First-principles data

With DFT-r2SCAN, we obtain for the (11-22) surface plane of NNb in P-62m, hexagonal a surface energy of 2.5 J m-2.